CuRhO$_2$ (P6$_3$/mmc) / DFT-r2SCAN / net magnetic moment 0.00 μB/atom
BaYb$_3$Si$_5$ (Cmcm) / r2SCAN+rVV10 / net magnetic moment 0.00 μB/atom